Calculated properties

CdGeBr6 (R-3, #148), on the lattice of CdSiBr6
functional: BEEF-vdW
calculated smallest valence-to-conduction band gap at the same k-point: 0.521 eV

Zr2N (I41/amd, #141)
functional: HSE12s
electronic DOS in a window of about ±0.2 eV centered on the Fermi energy: 0.319 states/eV per atom

TiSe2 (P63mc, #186), -1.6% biaxial strain in the (0001) plane
functional: rVV10
electronic DOS in a window of about ±0.2 eV centered on the Fermi energy: 0.352 states/eV per atom
elastic strain energy: 4.677 meV atom⁻¹
average in-plane stress (σxx + σyy)/2 (tensile > 0): -1.894 GPa

Tl2CuAgTe4 (I-4, #82)
functional: HISS+SOC
remark: doubtful: the gap is so narrow that the bands may be crossed or inverted
calculated energy band gap: 0.11 eV